DFT results

## a-SiO2 terminated by OH at an areal density of 4.1 nm⁻², band of the Mo-Cl stretch of Cl bonded to Mo (mixed with the skeletal bend at Si bonded to four O; skeletal bend at Mo bonded to four Cl and two O; 2 modes per cell) at the reacting site before the step O-H* + O-MoCl4* → (O)2MoCl3* + HCl (earlier: MoCl5 binds at O-H and loses Cl as HCl), simulation cell of 1.5 nm²
rev-vdW-DF2 results
remark: not checked against measurements; one small patch, and a learned potential made the glass; less sure, as it couples to atoms that were held
infrared intensity I⊥ (per cell, field perpendicular to the surface plane): 68 km/mol

## (2×1) reconstruction of clean Si(001), band of the Si-H stretch of SiH bonded to three Si (one mode per cell) at the reacting site after the step SiH4(g) → SiH3* + H* (at neighbouring atoms of two dimers in one row (bare Si and bare Ge)), simulation cell of 2.4 nm²
r2SCAN+rVV10 results
remark: not checked against measurements; this method's intensities are noisy on Si and Ge, and weak ones by twofold or more; the product may have lower forms
infrared intensity I⊥ (per cell, field perpendicular to the surface plane): 8.8 km/mol